Calculated properties

ωB97M-V/C-PCM//B3LYP-D4 gives the aqueous cleavage of the Si-Sb bond of SiH2(OH)-SbH2 (a cluster model of antimony-doped silicon) by F⁻ with NH4⁺ (3 further explicit waters, etchant at 1 mol/L, its parts already together, associative path) (remark: this method missed its lab check; in ωB97M-V/SMD it lies below a neighboring minimum, so is no barrier from that side) a ΔG_TS2 relative to the free reactants (Si-Sb breaking, T = 25 °C) of 5.0 kJ/mol.

r²SCAN gives 4H-SiC (P63mc) doped with zinc to 1.3×10²¹ cm⁻³ (2.78% of the silicon sites) (periodic array of neutral dopants, site beside 4 C (hexagonal), at the undoped r2SCAN lattice, site symmetry 3m, no spin-orbit coupling) (remark: not checked against measurements; another form is close in energy, and other methods may prefer it; one dopant per cell can't show mixed charge states) a number of mobile carriers per dopant in the bands of the host of 0.00.

DFT-LDA gives a bilayer of PtSSe (Se-Pt-S from the bottom) on H-MoTe2 in AbA AbC stacking (sites lettered from the bottom, anions in capitals, strained to a common lattice) (remark: not checked against measurements) an energy with respect to AbA BcA stacking of 95.18 meV per unit cell, an interlayer gap Δz between the interfacial atomic planes of 3.960 angstrom and a potential step (top vacuum minus bottom vacuum) of -749.9 mV.

RPBE on r2SCAN geometries predicts that Re on V's site in VN (P-6m2) (rich limits set by the pure elements or spontaneous vacancies, ignoring other compounds) (remark: not checked against measurements) has a heat of solution of bulk rhenium at the V-rich limit of 2.04 eV and a heat of solution of bulk rhenium at the N-rich limit of 0.10 eV.